{"formula": "C3Si5", "sg": "#160", "xc": "r²SCAN", "lowest Γ-point phonon frequency excluding acoustic modes (imaginary reported as negative) [cm-1]": 121.3}
{"formula": "Pb2ZrS5Se", "sg": "#156", "xc": "HISS", "calculated minimum vertical band gap [eV]": 1.245}